Calculated properties

formula	space group	case	functional	result
hexagonal LiMgIn	P6$_{3}$/mmc	-	r2SCAN	mean atomic volume 20.3 Å³/atom
rhombohedral Sr$_{2}$Zr$_{7}$O$_{16}$	R$\bar{3}$	temperature: 300, grain: 20, mass of: Sr, mass: 20.5	Boltzmann equation in the hybrid HSE06, with Sr's mass set to 20.5	mean LTC at room temperature and 20 nm grain size from BTE calculations with the HSE06 hybrid functional after changing one element's atomic mass 2.56 W/m·K